First-principles data

r2SCAN+rVV10 predicts that the band of the rock of CH2 bonded to C and Ru (mixed with the rock of CH3 bonded to C; twist of CH2 bonded to C and Ru; one mode per cell) at the reacting site after the step Ru(dmbd)(CO)3 → Ru(dmbd)(CO)2* + CO (dmbd = 2,3-dimethylbutadiene) on β-Si3N4(0001) with 6.0 NH2 and 6.0 NH per nm² (1.5 nm² cell) (remark: the product may have lower forms) has a band composition (share of the assigned motion) of 27 %.
r2SCAN+rVV10 predicts that the band of the Mo-O stretch of OH bonded to Mo (mixed with the torsion of OH bonded to Mo; 2 modes per cell) at the reacting site after the step O-MoOCl3* + H2O → O-MoOCl2(OH)* + HCl (earlier: MoOCl4 binds at O-H and loses Cl as HCl) on hydroxylated (101) face of α-cristobalite SiO<sub>2</sub> with 4.9 OH nm⁻² present as single silanols (1.6 nm² surface cell) (remark: the product may have lower forms; less sure, as it couples to atoms that were held) has a band composition (share of the assigned motion) of 46 %.
r2SCAN+rVV10 predicts that the band of the skeletal bend at Mo bonded to Cl and three O (mixed with the skeletal bend at Ga bonded to three As and O; one mode per cell) at the reacting site after the step O-H* + MoO2Cl2 → O-MoO2Cl* + HCl on GaAs(110), with one OH on each top Ga and one H on each top As (1.4 nm² cell) (remark: the product may have lower forms) has a band composition (share of the assigned motion) of 57 %.
r2SCAN+rVV10 predicts that the band of the Hf-Cl stretch of Cl bonded to Hf (one mode per cell) at the reacting site before the step O-HfCl3* + H2O → O-HfCl2(OH)* + HCl (earlier: HfCl4 binds at O-H and loses Cl as HCl) on hydroxylated (-111) surface of monoclinic ZrO<sub>2</sub> with 4.5 bridging OH groups per nm² (1.3 nm² surface cell) (remark: less sure, as it couples to atoms that were held) has a band composition (share of the assigned motion) of 60 %.